Calculated properties

r2SCAN gives scandium aluminum nitride (ScAl5N6) (P31m) (remark: doubtful) a hole mass (harmonic mean over directions) of 1.214 m_e.
r2SCAN gives RbMg4P2Sb (P4/mmm) a hole mass (harmonic mean over directions) of 1.038 m_e.
SOGGA gives KHgBiBr3Cl3 (P1) (remark: doubtful) a hole mass (harmonic mean over directions) of 2.891 m_e.
r2SCAN gives Cs4Rb2OTe2 (C2/m) (remark: doubtful) a hole mass (harmonic mean over directions) of 4.032 m_e.
r2SCAN predicts that SrPbWMoO8 (I-4) has a hole mass (harmonic mean over directions) of 2.068 m_e.
PBEsol gives sodium scandium hydride (NaScH4) (Cmcm) (remark: doubtful) a hole mass (harmonic mean over directions) of 1.173 m_e.
LDA gives K2CdGeTe4 (I-4) a hole mass (harmonic mean over directions) of 0.433 m_e.
r²SCAN+rVV10 gives calcium scandium zirconium oxide (CaSc2ZrO6) (R-3) (remark: doubtful) a hole mass (harmonic mean over directions) of 1.226 m_e.
HSE06 gives CsSrH2F (P4/mmm) (remark: doubtful) a hole mass (harmonic mean over directions) of 0.741 m_e.
r2SCAN gives In4Si3GeO14 (P1) (remark: doubtful: the cell isn't fully relaxed) a hole mass (harmonic mean over directions) of 2.247 m_e, a highest zone-centre vibration of the computed cell of 1173 cm⁻¹ and an energy of mixing from In2Si2O7 and In2Ge2O7 in the P21/c structure of 4.118 meV/atom.
PBEsol gives silver hafnium selenide (Ag2HfSe3) (Imm2) (remark: doubtful) a hole mass (harmonic mean over directions) of 0.440 m_e.
LMBJ gives cesium beryllium phosphide (CsBeP) (P63/mmc) a hole mass (harmonic mean over directions) of 0.505 m_e.
r2SCAN gives RbPtO6Cl (P312) (remark: doubtful) a hole mass (harmonic mean over directions) of 6.591 m_e.
PBEsol predicts that Mg4ZnSe5 (R3m) has a hole mass (harmonic mean over directions) of 0.452 m_e.
LDA predicts that calcium zinc phosphide (CaZn2P2) (P-3m1) has a hole mass (harmonic mean over directions) of 0.215 m_e.
PBEsol predicts that calcium lead fluoride (Ca3PbF8) (Pm-3m) has a hole mass (harmonic mean over directions) of 2.216 m_e, a shear modulus (Hill average) of 34.80 GPa, a Young's modulus (Hill average) of 91.58 GPa, a highest zone-centre vibration of the computed cell of 389.6 cm⁻¹, an energy of mixing from CaF2 and PbF2 in the Fm-3m structure of 17.96 meV/atom and a Poisson's ratio (Hill average) of 0.316.
PBEsol predicts that Sb2SO6 (C2/c) (remark: doubtful: two programs disagree under PBEsol) has a hole mass (harmonic mean over directions) of 1.676 m_e.
r2SCAN predicts that PbCdSSe (R3m) has a hole mass (harmonic mean over directions) of 0.509 m_e.
r2SCAN gives LuCuOS (Cmme) a hole mass (harmonic mean over directions) of 0.493 m_e.
MS2 predicts that Cu2MgGeTe4 (I-42m) has a hole mass (harmonic mean over directions) of 0.141 m_e.
PBEsol gives zinc tantalum vanadium oxide (Zn6Ta3VO16) (Cm) (remark: doubtful) a hole mass (harmonic mean over directions) of 2.136 m_e.
r²SCAN+D3(BJ)-ATM gives SrSbO2Cl (Cmcm) a hole mass (harmonic mean over directions) of 2.521 m_e.
LDA gives potassium lithium iridium chloride (K2LiIrCl6) (I4/m) (remark: doubtful) a hole mass (harmonic mean over directions) of 3.362 m_e.
r2SCAN predicts that potassium magnesium hafnium telluride (K2MgHfTe4) (I-42m) has a hole mass (harmonic mean over directions) of 0.851 m_e.